First-principles data

Compound  Symmetry  Functional  Elastic stiffness coefficient c<sub>33</sub> [GPa]  Elastic stiffness coefficient c<sub>44</sub> [GPa]  Hill-averaged Poisson ratio  Isotropic aggregate V<sub>P</sub> [km s⁻¹]  Polycrystalline transverse sound velocity [km s⁻¹]  Debye temperature from elastic constants [K]
LaAgPb  P6<sub>3</sub>mc, #186  hybrid DFT (HSE06)  86.66  43.38  0.245  3.495  2.032  222.1
MgZrCoRh  P-42m, #111  DFT (r2SCAN)  240.3  69.81  0.303  5.600  2.977  398.1
MgLi<sub>2</sub>GeS<sub>4</sub>  I-42m, #121  DFT (r2SCAN)  54.25  24.84  0.305  5.464  2.894  350.6
K<sub>2</sub>GeI<sub>4</sub>  I4/mmm, #139  DFT (PBEsol)  28.71  3.00  0.315  2.531  1.317  126.6